First-principles data

With transition-state theory with Eckart tunneling on CCSD(T)//ωB97X-D3(BJ), we obtain for the gas-phase ligand-exchange reaction of CrO₂Cl₂ with SiH₃N(CH₃)₂ to form CrO₂(N(CH₃)₂)Cl and SiH₃Cl (remark: not checked against measurements; its basis overbinds saddles with such heavy atoms, so the barrier is probably too low) a log10 of the rate constant in cm³ molecule⁻¹ s⁻¹ (100 °C, high-pressure limit) of -18.5, a log10 of the rate constant in cm³ molecule⁻¹ s⁻¹ (200 °C, high-pressure limit) of -18.1, a log10 of the rate constant in cm³ molecule⁻¹ s⁻¹ (300 °C, high-pressure limit) of -17.7 and a log10 of the rate constant in cm³ molecule⁻¹ s⁻¹ (400 °C, high-pressure limit) of -17.4. With transition-state theory with Eckart tunneling on r2SCAN-D4//ωB97X-D3(BJ), we obtain for the homogeneous gas reaction in which Pt(CH₂CHCH₂)₂ and SiCl(CH₃)₃ swap ligands to yield Pt(CH₂CHCH₂)Cl and Si(CH₂CHCH₂)(CH₃)₃ (remark: not checked against measurements; part of the path wasn't followed, so the barrier may be higher) a log10 of the rate constant in cm³ molecule⁻¹ s⁻¹ (100 °C, high-pressure limit) of -32.4, a log10 of the rate constant in cm³ molecule⁻¹ s⁻¹ (200 °C, high-pressure limit) of -28.8, a log10 of the rate constant in cm³ molecule⁻¹ s⁻¹ (300 °C, high-pressure limit) of -26.5 and a log10 of the rate constant in cm³ molecule⁻¹ s⁻¹ (400 °C, high-pressure limit) of -24.8. Calculations on the gas-phase insertion AlF3 + GeH2 → Al(GeH2F)F2 with transition-state theory with Eckart tunneling on PBE0-D3(BJ)//ωB97X-D3(BJ) (remark: the same calculation in ωB97M-V missed its lab check on rates; overstated, as the saddle lies below the reactants; may be far slower at low pressure) yield a log10 of the rate constant in cm³ molecule⁻¹ s⁻¹ (100 °C, high-pressure limit) of -9.5, a log10 of the rate constant in cm³ molecule⁻¹ s⁻¹ (200 °C, high-pressure limit) of -9.4, a log10 of the rate constant in cm³ molecule⁻¹ s⁻¹ (300 °C, high-pressure limit) of -9.4 and a log10 of the rate constant in cm³ molecule⁻¹ s⁻¹ (400 °C, high-pressure limit) of -9.4. With transition-state theory with Eckart tunneling on PBE0-D3(BJ)//ωB97X-D3(BJ), we obtain for the gas-phase ligand exchange Sc(Me-amd)Cp2 + BH3 → ScHCp2 + BH2N(C(CH3)(NCH3))(CH3) (Me-amd: N,N'-dimethylacetamidinate) (remark: not checked against measurements; the pair may be trapped as a complex) a log10 of the rate constant in cm³ molecule⁻¹ s⁻¹ (100 °C, high-pressure limit) of -21.5, a log10 of the rate constant in cm³ molecule⁻¹ s⁻¹ (200 °C, high-pressure limit) of -20.1, a log10 of the rate constant in cm³ molecule⁻¹ s⁻¹ (300 °C, high-pressure limit) of -19.1 and a log10 of the rate constant in cm³ molecule⁻¹ s⁻¹ (400 °C, high-pressure limit) of -18.4. Calculations on the gas-phase abstraction Nb(CH3)3Cl2 + Cl → Nb(CH2)(CH3)2Cl2 + HCl with transition-state theory with Eckart tunneling on PW6B95-D3(BJ)//ωB97X-D3(BJ) (remark: not checked against measurements) yield a log10 of the rate constant in cm³ molecule⁻¹ s⁻¹ (100 °C, high-pressure limit) of -9.4, a log10 of the rate constant in cm³ molecule⁻¹ s⁻¹ (200 °C, high-pressure limit) of -9.5, a log10 of the rate constant in cm³ molecule⁻¹ s⁻¹ (300 °C, high-pressure limit) of -9.7 and a log10 of the rate constant in cm³ molecule⁻¹ s⁻¹ (400 °C, high-pressure limit) of -9.8. Calculations on the protolysis of CpIn by CH₃CH₂OH in the gas phase, giving In(CH₃CH₂O) and cyclopentadiene with transition-state theory with Eckart tunneling on PBE0-D3(BJ)//ωB97X-D3(BJ) (remark: the same calculation in ωB97M-V missed its lab check on rates) yield a log10 of the rate constant in cm³ molecule⁻¹ s⁻¹ (100 °C, high-pressure limit) of -21.0, a log10 of the rate constant in cm³ molecule⁻¹ s⁻¹ (200 °C, high-pressure limit) of -19.5, a log10 of the rate constant in cm³ molecule⁻¹ s⁻¹ (300 °C, high-pressure limit) of -18.6 and a log10 of the rate constant in cm³ molecule⁻¹ s⁻¹ (400 °C, high-pressure limit) of -17.9. With transition-state theory with Eckart tunneling on PBE0-D3(BJ)//ωB97X-D3(BJ), we obtain for the gas-phase abstraction Ru(MeCp)2 + OH → Ru(cyclo[C(CH2)CHCHCHCH])(MeCp) + H2O (remark: not checked against measurements; overstated, as the saddle lies below the reactants) a log10 of the rate constant in cm³ molecule⁻¹ s⁻¹ (100 °C, high-pressure limit) of -10.2, a log10 of the rate constant in cm³ molecule⁻¹ s⁻¹ (200 °C, high-pressure limit) of -10.7, a log10 of the rate constant in cm³ molecule⁻¹ s⁻¹ (300 °C, high-pressure limit) of -11.1 and a log10 of the rate constant in cm³ molecule⁻¹ s⁻¹ (400 °C, high-pressure limit) of -11.3. Calculations on gas-phase Hf(N(CH₃)₂)4 + CH₃OH → Hf(N(CH₃)₂)3(CH₃O) + HN(CH₃)₂ with transition-state theory with Eckart tunneling on PW6B95-D3(BJ)//ωB97X-D3(BJ) (remark: the same calculation in ωB97M-V missed its lab check on rates; overstated, as the saddle lies below the reactants) yield a log10 of the rate constant in cm³ molecule⁻¹ s⁻¹ (100 °C, high-pressure limit) of -10.6, a log10 of the rate constant in cm³ molecule⁻¹ s⁻¹ (200 °C, high-pressure limit) of -11.5, a log10 of the rate constant in cm³ molecule⁻¹ s⁻¹ (300 °C, high-pressure limit) of -12.0 and a log10 of the rate constant in cm³ molecule⁻¹ s⁻¹ (400 °C, high-pressure limit) of -12.4. Calculations on the reaction Sn(N(CH₃)₂)4(g) + Si₂H₆(g) → Sn(N(CH₃)₂)3(SiH₃)(g) + SiH₃N(CH₃)₂(g) with transition-state theory with Eckart tunneling on r2SCAN-D4//ωB97X-D3(BJ) (remark: not checked against measurements) yield a log10 of the rate constant in cm³ molecule⁻¹ s⁻¹ (100 °C, high-pressure limit) of -26.6, a log10 of the rate constant in cm³ molecule⁻¹ s⁻¹ (200 °C, high-pressure limit) of -24.3, a log10 of the rate constant in cm³ molecule⁻¹ s⁻¹ (300 °C, high-pressure limit) of -22.8 and a log10 of the rate constant in cm³ molecule⁻¹ s⁻¹ (400 °C, high-pressure limit) of -21.7. Calculations on the bimolecular gas-phase abstraction step NH₂ + Ga(CH₃)₃ → NH₃ + Ga(CH₂)(CH₃)₂ with transition-state theory with Eckart tunneling on CCSD(T)//ωB97X-D3(BJ) (remark: this method's rates of abstraction were about tenfold off measurements; its basis overbinds saddles with such heavy atoms, so the barrier is probably too low) yield a log10 of the rate constant in cm³ molecule⁻¹ s⁻¹ (100 °C, high-pressure limit) of -15.6, a log10 of the rate constant in cm³ molecule⁻¹ s⁻¹ (200 °C, high-pressure limit) of -15.1, a log10 of the rate constant in cm³ molecule⁻¹ s⁻¹ (300 °C, high-pressure limit) of -14.7 and a log10 of the rate constant in cm³ molecule⁻¹ s⁻¹ (400 °C, high-pressure limit) of -14.4. With transition-state theory with Eckart tunneling on PW6B95-D3(BJ)//ωB97X-D3(BJ), we obtain for the reaction of Ga(C₂H₅)₃ with HBr to form Ga(C₂H₅)₂Br and C₂H₆ in the gas phase (remark: the same calculation in ωB97M-V missed its lab check on rates) a log10 of the rate constant in cm³ molecule⁻¹ s⁻¹ (100 °C, high-pressure limit) of -14.1, a log10 of the rate constant in cm³ molecule⁻¹ s⁻¹ (200 °C, high-pressure limit) of -14.0, a log10 of the rate constant in cm³ molecule⁻¹ s⁻¹ (300 °C, high-pressure limit) of -13.8 and a log10 of the rate constant in cm³ molecule⁻¹ s⁻¹ (400 °C, high-pressure limit) of -13.7. With transition-state theory with Eckart tunneling on ωB97M-V//ωB97X-D3(BJ), we obtain for the vapor-phase conversion of TaBr₅ to Ta(CH₃N(CH₃)NH)Br₄ by protonolysis with (CH₃)₂NNH₂ (byproduct HBr) (remark: this method missed its lab check on rates; overstated, as the saddle lies below the reactants) a log10 of the rate constant in cm³ molecule⁻¹ s⁻¹ (100 °C, high-pressure limit) of -14.8, a log10 of the rate constant in cm³ molecule⁻¹ s⁻¹ (200 °C, high-pressure limit) of -15.0, a log10 of the rate constant in cm³ molecule⁻¹ s⁻¹ (300 °C, high-pressure limit) of -15.0 and a log10 of the rate constant in cm³ molecule⁻¹ s⁻¹ (400 °C, high-pressure limit) of -15.1. With transition-state theory with Eckart tunneling on PBE0-D3(BJ)//ωB97X-D3(BJ), we obtain for the gas-phase oxidative addition Ru(C2H5)Cp(CO) + PH3 → RuH(C2H5)(PH2)Cp(CO) (remark: the same calculation in ωB97M-V missed its lab check on rates; overstated, as the saddle lies below the reactants; may be far slower at low pressure) a log10 of the rate constant in cm³ molecule⁻¹ s⁻¹ (100 °C, high-pressure limit) of -13.7, a log10 of the rate constant in cm³ molecule⁻¹ s⁻¹ (200 °C, high-pressure limit) of -13.7, a log10 of the rate constant in cm³ molecule⁻¹ s⁻¹ (300 °C, high-pressure limit) of -13.6 and a log10 of the rate constant in cm³ molecule⁻¹ s⁻¹ (400 °C, high-pressure limit) of -13.5. Calculations on the reaction of Ni(CH₂CHCH₂)₂ with PH₃ to form Ni(CH₂CHCH₂)(PH₂) and CH₃CHCH₂ in the gas phase with transition-state theory with Eckart tunneling on ωB97M-V//ωB97X-D3(BJ) (remark: this method missed its lab check on rates) yield a log10 of the rate constant in cm³ molecule⁻¹ s⁻¹ (100 °C, high-pressure limit) of -27.2, a log10 of the rate constant in cm³ molecule⁻¹ s⁻¹ (200 °C, high-pressure limit) of -24.2, a log10 of the rate constant in cm³ molecule⁻¹ s⁻¹ (300 °C, high-pressure limit) of -22.3 and a log10 of the rate constant in cm³ molecule⁻¹ s⁻¹ (400 °C, high-pressure limit) of -20.9. Calculations on the gas-phase abstraction W((CH3)3CN)2(N(CH3)2)2 + CH3 → W((CH3)3CN)2(CH3NCH2)(N(CH3)2) + CH4 with transition-state theory with Eckart tunneling on ωB97M-V//ωB97X-D3(BJ) (remark: not checked against measurements) yield a log10 of the rate constant in cm³ molecule⁻¹ s⁻¹ (100 °C, high-pressure limit) of -17.8, a log10 of the rate constant in cm³ molecule⁻¹ s⁻¹ (200 °C, high-pressure limit) of -17.0, a log10 of the rate constant in cm³ molecule⁻¹ s⁻¹ (300 °C, high-pressure limit) of -16.4 and a log10 of the rate constant in cm³ molecule⁻¹ s⁻¹ (400 °C, high-pressure limit) of -16.0. Calculations on the gas-phase abstraction Cu(Me-amd) + CH₃ → Cu(CH₃NC(CH₂)NCH₃) + CH₄ (Me-amd: N,N'-dimethylacetamidinate) with transition-state theory with Eckart tunneling on PW6B95-D3(BJ)//ωB97X-D3(BJ) (remark: not checked against measurements) yield a log10 of the rate constant in cm³ molecule⁻¹ s⁻¹ (100 °C, high-pressure limit) of -17.1, a log10 of the rate constant in cm³ molecule⁻¹ s⁻¹ (200 °C, high-pressure limit) of -16.4, a log10 of the rate constant in cm³ molecule⁻¹ s⁻¹ (300 °C, high-pressure limit) of -15.9 and a log10 of the rate constant in cm³ molecule⁻¹ s⁻¹ (400 °C, high-pressure limit) of -15.4. With transition-state theory with Eckart tunneling on PBE0-D3(BJ)//ωB97X-D3(BJ), we obtain for the gas-phase ligand exchange AlF3 + BBr3 → AlBrF2 + BBr2F (remark: not checked against measurements; in ωB97M-V at 300 °C it's limited by collisions, so only an upper bound; overstated, as the saddle lies below the reactants) a log10 of the rate constant in cm³ molecule⁻¹ s⁻¹ (100 °C, high-pressure limit) of -9.6, a log10 of the rate constant in cm³ molecule⁻¹ s⁻¹ (200 °C, high-pressure limit) of -9.5, a log10 of the rate constant in cm³ molecule⁻¹ s⁻¹ (300 °C, high-pressure limit) of -9.5 and a log10 of the rate constant in cm³ molecule⁻¹ s⁻¹ (400 °C, high-pressure limit) of -9.5. Calculations on the reaction of RuF₅ with CH₃CH₂OH to form Ru(CH₃CH₂O)F₄ and HF in the gas phase with transition-state theory with Eckart tunneling on PW6B95-D3(BJ)//ωB97X-D3(BJ) (remark: the same calculation in ωB97M-V missed its lab check on rates; in ωB97M-V at 300 °C it's limited by collisions, so only an upper bound; overstated, as the saddle lies below the reactants) yield a log10 of the rate constant in cm³ molecule⁻¹ s⁻¹ (100 °C, high-pressure limit) of -9.4, a log10 of the rate constant in cm³ molecule⁻¹ s⁻¹ (200 °C, high-pressure limit) of -9.4, a log10 of the rate constant in cm³ molecule⁻¹ s⁻¹ (300 °C, high-pressure limit) of -9.4 and a log10 of the rate constant in cm³ molecule⁻¹ s⁻¹ (400 °C, high-pressure limit) of -9.3. With transition-state theory with Eckart tunneling on PW6B95-D3(BJ)//ωB97X-D3(BJ), we obtain for the gas-phase oxidative addition Ir(Me-amd)(CO) + CH4 → IrH(Me-amd)(CH3)(CO) (Me-amd: N,N'-dimethylacetamidinate) (remark: the same calculation in ωB97M-V missed its lab check on rates; in ωB97M-V at 300 °C it's limited by collisions, so only an upper bound; overstated, as the saddle lies below the reactants; may be far slower at low pressure) a log10 of the rate constant in cm³ molecule⁻¹ s⁻¹ (100 °C, high-pressure limit) of -9.2, a log10 of the rate constant in cm³ molecule⁻¹ s⁻¹ (200 °C, high-pressure limit) of -9.2, a log10 of the rate constant in cm³ molecule⁻¹ s⁻¹ (300 °C, high-pressure limit) of -9.2 and a log10 of the rate constant in cm³ molecule⁻¹ s⁻¹ (400 °C, high-pressure limit) of -9.4. Calculations on the homogeneous gas reaction in which BBr₂CH₂CH₃ and Zn(C₂H₅)₂ swap ligands to yield BBr(CH₂CH₃)₂ and Zn(C₂H₅)Br with transition-state theory with Eckart tunneling on PBE0-D3(BJ)//ωB97X-D3(BJ) (remark: not checked against measurements; overstated, as the saddle lies below the reactants) yield a log10 of the rate constant in cm³ molecule⁻¹ s⁻¹ (100 °C, high-pressure limit) of -16.3, a log10 of the rate constant in cm³ molecule⁻¹ s⁻¹ (200 °C, high-pressure limit) of -16.3, a log10 of the rate constant in cm³ molecule⁻¹ s⁻¹ (300 °C, high-pressure limit) of -16.3 and a log10 of the rate constant in cm³ molecule⁻¹ s⁻¹ (400 °C, high-pressure limit) of -16.2. Calculations on the formation of Ti(SiClF₂)(CH₃)Cl₂ from Ti(CH₃)Cl₃ and SiF₂ via gas-phase insertion with transition-state theory with Eckart tunneling on CCSD(T)//ωB97X-D3(BJ) (remark: the same calculation in ωB97M-V missed its lab check on rates; overstated, as the saddle lies below the reactants; may be far slower at low pressure; its basis overbinds saddles with such heavy atoms, so the barrier is probably too low) yield a log10 of the rate constant in cm³ molecule⁻¹ s⁻¹ (100 °C, high-pressure limit) of -15.1, a log10 of the rate constant in cm³ molecule⁻¹ s⁻¹ (200 °C, high-pressure limit) of -15.0, a log10 of the rate constant in cm³ molecule⁻¹ s⁻¹ (300 °C, high-pressure limit) of -15.0 and a log10 of the rate constant in cm³ molecule⁻¹ s⁻¹ (400 °C, high-pressure limit) of -14.9. Calculations on the homogeneous gas reaction in which NbBr₅ and BCl₃ swap ligands to yield NbBr₄Cl and BBrCl₂ with transition-state theory with Eckart tunneling on PBE0-D3(BJ)//ωB97X-D3(BJ) (remark: not checked against measurements) yield a log10 of the rate constant in cm³ molecule⁻¹ s⁻¹ (100 °C, high-pressure limit) of -17.0, a log10 of the rate constant in cm³ molecule⁻¹ s⁻¹ (200 °C, high-pressure limit) of -16.6, a log10 of the rate constant in cm³ molecule⁻¹ s⁻¹ (300 °C, high-pressure limit) of -16.3 and a log10 of the rate constant in cm³ molecule⁻¹ s⁻¹ (400 °C, high-pressure limit) of -16.1. Calculations on the gas-phase protolysis Pt(CH3O)(CH3)(CO)2 + CH3OH → Pt(CH3O)2(CO)2 + CH4 with transition-state theory with Eckart tunneling on PBE0-D3(BJ)//ωB97X-D3(BJ) (remark: the same calculation in ωB97M-V missed its lab check on rates) yield a log10 of the rate constant in cm³ molecule⁻¹ s⁻¹ (100 °C, high-pressure limit) of -39.2, a log10 of the rate constant in cm³ molecule⁻¹ s⁻¹ (200 °C, high-pressure limit) of -34.2, a log10 of the rate constant in cm³ molecule⁻¹ s⁻¹ (300 °C, high-pressure limit) of -30.7 and a log10 of the rate constant in cm³ molecule⁻¹ s⁻¹ (400 °C, high-pressure limit) of -28.3. With transition-state theory with Eckart tunneling on PW6B95-D3(BJ)//ωB97X-D3(BJ), we obtain for the homogeneous gas reaction in which GaF₃ and SiH₂I₂ swap ligands to yield GaF₂I and SiH₂FI (remark: not checked against measurements; overstated, as the saddle lies below the reactants) a log10 of the rate constant in cm³ molecule⁻¹ s⁻¹ (100 °C, high-pressure limit) of -9.7, a log10 of the rate constant in cm³ molecule⁻¹ s⁻¹ (200 °C, high-pressure limit) of -9.9, a log10 of the rate constant in cm³ molecule⁻¹ s⁻¹ (300 °C, high-pressure limit) of -10.5 and a log10 of the rate constant in cm³ molecule⁻¹ s⁻¹ (400 °C, high-pressure limit) of -11.1.